DFT results

r²SCAN gives Sn2Mg7S11 in Immm a density of 3.06 g/cm³, an energy above competing phases of 62 meV/atom and a cohesive energy of 3.81 eV/atom.